compound, symmetry, method, theoretical smallest direct gap [eV]
LuMoO4Cl, P-1, HSE06, 4.569